Calculated properties

1. the gas-phase dissociative electron attachment e⁻ + SiPh → Si + Ph⁻: CCSD(T)//ωB97X-D3(BJ) (remark: not checked against measurements) thermochemical threshold at 0 K 2.42 eV
2. bare TiN(100) surface, reaction AlHMe2 → C2H6Al* + H* (by C-H scission, on the surface's metal atoms; AlHMe2 = hydridodimethylaluminium), slab cell with a surface area of 1.16 nm²: r²SCAN+rVV10 (remark: this method missed its lab check on barriers) E$_{TS}$ − E$_{IS}$, with the adsorbed state as initial state (IS) 1.84 eV, ΔE$_{TS}$ (vs. separated reactants) -0.74 eV
3. amorphous In-Ga-Zn oxide (In:Ga:Zn = 1:2:1), Ga atom (bonded to 4 O; to 5 O without the defect; 2.90 Å from the defect) at an O vacancy holding one H (charge -1; as H on metal; the missing O was bonded to 1 In and 2 Ga; nearest metals In at 1.6 Å, Ga at 1.7 Å, Ga at 2.0 Å, Zn at 3.4 Å and In at 3.8 Å): HSE06 on r²SCAN geometries (remark: such values missed their lab check; a learned potential made the glass; metals trap two of the electrons, and in HSE06 such forms are almost never as stable as charge +1) quadrupole interaction constant C_Q of the ⁷¹Ga nucleus -23.8 MHz
4. amorphous mixed oxide of indium, gallium and zinc in the atomic proportions 2:1:1, Zn atom (bonded to 5 O at 1.85 to 2.49 Å), non-defective cell, melt-quench realization 7: r²SCAN with semicore states (remark: such values missed their lab check; a learned potential made the glass) ⁶⁷Zn NMR quadrupolar coupling parameter C_Q -37.8 MHz
5. bare RuAl(110) surface, Al atom (bonded to 2 C and Cl, and to 2 Ru and Al of the surface) of intact adsorbed AlMe2Cl, surface coverage 1.00 nm⁻²: r²SCAN+rVV10 (remark: at best metastable, as a reacted form is lower) shortest Al-C bond distance 1.96 Å, max. Al-C bond distance 2.10 Å, internuclear distance of the aluminum-chlorine bond 2.24 Å, d$_{min}$(Al_ads–Ru_surf) 2.51 Å, longest Al–Ru(surf) bond length 2.69 Å, bond distance r(Al–Al) to the surface 2.70 Å
6. clean Cu(111) surface, reaction Ru(EtCp)2 → Ru(EtCp)* + EtCp* (Ru(EtCp)2 = bis(ethylcyclopentadienyl)ruthenium) at a full inhibitor layer of hexanethiol (bound by HexSH → C6H13S* + ½ H2; 6.1 per nm²), cell footprint 1.48 nm², gas pressure set to 10 Pa: transition-state theory on optB88-vdW//r²SCAN+rVV10 (remark: not checked against measurements; from a constrained structure, not a true saddle; the final products' energy is unknown; the inhibitors move aside, over an unknown barrier; with estimated vibrations) log10 of the net rate per site in s⁻¹ at 150 °C, ignoring competing reactions -135.3, log10 of the net rate per site in s⁻¹ at 250 °C, ignoring competing reactions -109.6, log10 of the net rate per site in s⁻¹ at 350 °C, ignoring competing reactions -92.1
7. a (111) superlattice of perovskite SrTiO3 and LaAlO3, 2 and 2 cation planes in turn, stress-free, space group P1: DFT-PBEsol (remark: not checked against measurements; functionals give different space groups) lowest Γ-point optical phonon frequency (40-atom cell, no LO-TO splitting) 38 cm-1, ω$_{max}$(Γ) (optical modes, 40-atom cell, no LO-TO splitting) 811 cm-1
8. HfO$_2$ with the monoclinic P21/c structure, Y acceptors on 6.25% of the cation sublattice, O-site vacancies (1.56%) providing charge compensation, 0% biaxial strain relative to the polar phase's (001) plane, lowest-energy orientation for this phase, one Hf$_{30}$Y$_2$O$_{63}$ SQS cell: r²SCAN+rVV10 (remark: not checked against measurements) shortest lattice parameter of the pseudocubic cell 5.034 Å, intermediate pseudo-cubic cell parameter 5.245 Å, max(a$_{pc}$, b$_{pc}$, c$_{pc}$) 5.264 Å